Computed values

Within r2SCAN meta-GGA, Be12Nb [I4/mmm, no. 139] (r2SCAN-relaxed structure) is found to have a mean Fermi velocity of 7.24 ×10⁵ m/s.
CsGa7 [R-3m] (r2SCAN structure) was studied in LAK, where its mean Fermi velocity equals 6.04 ×10⁵ m/s.
Within LAK, As6Mg4Rh7 [Im-3m, no. 229] (r2SCAN-relaxed structure) is found to have a mean Fermi velocity of 3.60 ×10⁵ m/s.
Within r2SCAN with spin–orbit coupling, Al4Ba3Pt4 [Cmcm, no. 63] (DFT-r2SCAN optimised structure, b_0 < a_0 < c_0) is found to have a mean Fermi velocity of 3.32 ×10⁵ m/s.
MoBe12 [I4/mmm] (r2SCAN structure) was studied in r2SCAN with spin–orbit coupling, where its mean Fermi velocity equals 7.31 ×10⁵ m/s.
Within HSE06 hybrid DFT, Ti2P [P-62m] (r2SCAN structure) is found to have a mean Fermi velocity of 2.85 ×10⁵ m/s.
Within GGA-PBEsol, Au2LaSi2 [I4/mmm, no. 139] (r2SCAN-relaxed structure) is found to have a mean Fermi velocity of 8.04 ×10⁵ m/s.
Within LAK, Au7Rb3 [Cmmm, no. 65] (r2SCAN-relaxed structure, a < c < b) is found to have a mean Fermi velocity of 8.25 ×10⁵ m/s.
Within r2SCAN meta-GGA, Ge3IrSr [I4mm, no. 107] (r2SCAN-relaxed structure) is found to have a mean Fermi velocity of 6.74 ×10⁵ m/s.
Within HSE06 hybrid DFT, SrAl2H2 [P-3m1] (r2SCAN structure) (remark: its Fermi surface is small, so slight doping could change this greatly) is found to have a mean Fermi velocity of 4.84 ×10⁵ m/s.
LaRu4Sb12 [Im-3, no. 204] (r2SCAN-relaxed structure) was studied in r2SCAN with spin–orbit coupling, where its mean Fermi velocity equals 2.46 ×10⁵ m/s.
GePtY [Pnma, no. 62] (DFT-r2SCAN optimised structure, b_0 < a_0 < c_0) was studied in HSE06 hybrid DFT, where its mean Fermi velocity equals 6.97 ×10⁵ m/s.
skutterudite BaGe12Pt4 (r2SCAN-relaxed structure) was studied in r2SCAN meta-GGA, where its mean Fermi velocity equals 4.57 ×10⁵ m/s.
Ni3Bi2S2 [C2/m] (r2SCAN structure, axes c < b < a) was studied in r2SCAN with spin–orbit coupling, where its mean Fermi velocity equals 4.21 ×10⁵ m/s.
Within r2SCAN meta-GGA, NaTl-type CdLi [Fd-3m, no. 227] (r2SCAN-relaxed structure) is found to have a mean Fermi velocity of 11.5 ×10⁵ m/s.
Within r2SCAN meta-GGA, B2 YCd [Pm-3m] (r2SCAN structure) is found to have a mean Fermi velocity of 5.02 ×10⁵ m/s.
LiSn [P2/m, no. 10] (DFT-r2SCAN optimised structure, b_0 < a_0 < c_0) was studied in LAK, where its mean Fermi velocity equals 12.1 ×10⁵ m/s.
Within GGA-PBEsol, V-phase AlSc2Si2 (r2SCAN-relaxed structure) is found to have a mean Fermi velocity of 4.68 ×10⁵ m/s.
Hg2Mg [I4/mmm, no. 139] (r2SCAN-relaxed structure) was studied in LAK, where its mean Fermi velocity equals 12.6 ×10⁵ m/s.
BaIrIn4 [Pmma] (r2SCAN structure, axes b < c < a) was studied in r2SCAN meta-GGA, where its mean Fermi velocity equals 6.59 ×10⁵ m/s.
Within GGA-PBEsol, CaZn5 [P6/mmm] (r2SCAN structure) is found to have a mean Fermi velocity of 9.17 ×10⁵ m/s.
Within r2SCAN with spin–orbit coupling, KAu3Sn3 [Pmmn] (r2SCAN structure, axes a < b < c) is found to have a mean Fermi velocity of 6.98 ×10⁵ m/s.
SrAg4Sb2 [R-3m] (r2SCAN structure) was studied in r2SCAN with spin–orbit coupling, where its mean Fermi velocity equals 5.94 ×10⁵ m/s.
Within r2SCAN with spin–orbit coupling, LaRh3 [P63/mmc, no. 194] (r2SCAN-relaxed structure) is found to have a mean Fermi velocity of 3.28 ×10⁵ m/s.